## Al2WO6 in P-31m
HSE06 results
computed band gap: 3.80 eV